Simulation summary

crystal	space group	case	theory	remark	result
Cs₂HgCl	Cmcm	-	PBEsol	doubtful	DOS within ~0.2 eV of E_F 0.445 states/eV per atom
Pd₇Sb	Fm3̄m	-	r2SCAN+SOC	-	DOS within ~0.2 eV of E_F 1.100 states/eV per atom
Zr₂N	P4₂/mnm	-	HSE06	-	DOS within ~0.2 eV of E_F 0.369 states/eV per atom
MoSi2-type Ti₂Pd	-	uniaxial strain ε = -2.25% along [100]	PBEsol+SOC	-	DOS within ~0.2 eV of E_F 0.699 states/eV per atom; ⟨v_F⟩ 3.757 10⁵ m/s
ZrHf₂Se₄Te₂	P3m1	using the ZrPt₂Se₄Te₂ cell parameters	optB88-vdW	-	DOS within ~0.2 eV of E_F 0.190 states/eV per atom
Ta₅Hg	P4/mmm	-	PBEsol	-	DOS within ~0.2 eV of E_F 1.077 states/eV per atom
Ga₄N₃P	P3m1	-	MS1	-	DOS within ~0.2 eV of E_F 0.047 states/eV per atom
TiIr₅	Cmmm	-	HSE03	-	DOS within ~0.2 eV of E_F 0.668 states/eV per atom
CdSn₃Se₄	P4/mmm	+4.5% [100]/[001] shear strain	r2SCAN	-	DOS within ~0.2 eV of E_F 0.076 states/eV per atom; strain energy per atom 2.955 meV/atom; τ_shear 0.800 GPa
Nb₄PdAg	Cmmm	-	r2SCAN	-	DOS within ~0.2 eV of E_F 0.555 states/eV per atom
Heusler ScPd₂Sn	Fm3̄m	uniaxial strain ε = +3% along [001]	r2SCAN+SOC	-	DOS within ~0.2 eV of E_F 0.456 states/eV per atom; ⟨v_F⟩ 5.082 10⁵ m/s
YSc₂Ga₂N₅	I4/mmm	using the YSc₂In₂N₅ cell parameters	optB86b-vdW	-	DOS within ~0.2 eV of E_F 0.057 states/eV per atom
Ba₂RuZnO₆	Fm3̄m	uniaxial strain ε = +1% along [111]	HSE06	not the ground state; doubtful: the run may have ended in a false, metastable or unconverged electronic or spin state	DOS within ~0.2 eV of E_F 0.315 states/eV per atom; strain energy per atom -4.793 meV/atom
LaPdSi	P-6m2	-	HSE06	-	DOS within ~0.2 eV of E_F 0.537 states/eV per atom; ⟨v_F⟩ 5.221 10⁵ m/s
CaCu2Zn2	I4/mmm	-	LDA (VWN)	-	DOS within ~0.2 eV of E_F 0.439 states/eV per atom
MoIr	P4/mmm	-	HSE12s	-	DOS within ~0.2 eV of E_F 0.362 states/eV per atom; ⟨v_F⟩ 9.642 10⁵ m/s
beta-MgAgSb	-	-	PBEsol	-	DOS within ~0.2 eV of E_F 0.143 states/eV per atom
Pt4AgTiCu4	Pmmm	-	optB88-vdW	-	DOS within ~0.2 eV of E_F 0.526 states/eV per atom
FeB-type TiSi	Pnma	+1.6% biaxial strain parallel to (100), zero out-of-plane strain	WC	-	DOS within ~0.2 eV of E_F 0.324 states/eV per atom
MgTaIr2	Fm-3m	-	SG4	-	DOS within ~0.2 eV of E_F 0.924 states/eV per atom; ⟨v_F⟩ 3.128 10⁵ m/s
WNb₅	C2/m	using the WMo₅ cell parameters	r2SCAN	-	DOS within ~0.2 eV of E_F 1.020 states/eV per atom
WRh₂Al	I4/mmm	using the TaRh₂Al cell parameters	WC	-	DOS within ~0.2 eV of E_F 0.953 states/eV per atom; ⟨v_F⟩ 2.817 10⁵ m/s
BaVNiP₂	I4̄m2	biaxially strained by -0.8% in the (110) plane	vdW-DF-cx	-	DOS within ~0.2 eV of E_F 0.477 states/eV per atom; spin polarization near E_F 45.40 %; largest on-site spin moment 0.803 μB
YZn₂Al₂	I4/mmm	-	LDA+SOC	-	DOS within ~0.2 eV of E_F 0.267 states/eV per atom
TaNbAsP	Pmm2	-3% biaxial strain in the (001) plane	r2SCAN-L	-	DOS within ~0.2 eV of E_F 0.141 states/eV per atom; strain energy per atom 34.70 meV/atom; avg. in-plane stress (+ = tension) -11.01 GPa
hexagonal InFeO₃	P6₃/mmc	at 3 GPa	optPBE-vdW	not the ground state	DOS within ~0.2 eV of E_F 0.749 states/eV per atom; spin polarization near E_F -81.20 %; largest on-site spin moment 2.412 μB
ScHfGa₆	P4/mmm	-	LDA	doubtful	DOS within ~0.2 eV of E_F 0.237 states/eV per atom
TaWMo₃	I4mm	-	MS1	-	DOS within ~0.2 eV of E_F 0.377 states/eV per atom
CaPr₂S₃	P3̄m1	-	r2SCAN	-	DOS within ~0.2 eV of E_F 1.512 states/eV per atom; spin polarization near E_F 87.22 %; largest on-site spin moment 2.398 μB
PtAu₂Al	I4̄m2	-	HSE06	-	DOS within ~0.2 eV of E_F 0.241 states/eV per atom; ⟨v_F⟩ 10.95 10⁵ m/s
RuAgZn2	P4/mmm	on the lattice of RuCuZn2	HSE06	-	DOS within ~0.2 eV of E_F 0.256 states/eV per atom
ZrAuZnSn	Pmmm	-	SCAN	-	DOS within ~0.2 eV of E_F 0.345 states/eV per atom; ⟨v_F⟩ 6.613 10⁵ m/s